DFT results

Q: What does transition-state theory on rev-vdW-DF2//r2SCAN+rVV10 give for the reaction Mo(CO)6 → Mo(CO)5* + CO at a full inhibitor layer of methanesulfonic acid (bound by MeSO3H + OH* → CH3SO3* + H2O; 3.4 per nm²), less one molecule per cell, on a-SiO2 (4.1 OH/nm²) (at a gas pressure of 10 Pa, in a 1.45 nm² simulation cell) (remark: not checked against measurements; one patch of a glass that a learned potential made; the slab has a lower form; with estimated vibrations)?
A: The log₁₀ of the net reaction rate per surface site (s⁻¹) at 150 °C, side reactions ignored is -9.4, the log₁₀ of the net reaction rate per surface site (s⁻¹) at 250 °C, side reactions ignored is -7.4 and the log₁₀ of the net reaction rate per surface site (s⁻¹) at 350 °C, side reactions ignored is -6.1.